Computed values

crystal & symmetry & system & functional & quadrupole coupling eQVzz/h of ⁶⁹Ga [MHz] & net spin on the atom (in its Voronoi cell) [electrons] \\
\hline
beta-Ga2O3 & C2/m & H at an interstitial site next to a Ti dopant on a Ga site, charge +1, spin 1/2, on the Ga site with 6 O at a mean 2.00 Å, about C1 symmetry, nucleus: Ga with 4 O at 1.83 to 1.87 Å, 3.42 Å from the atom with the most spin & r²SCAN on HSE06 geometries & 15.9 & 0.002 \\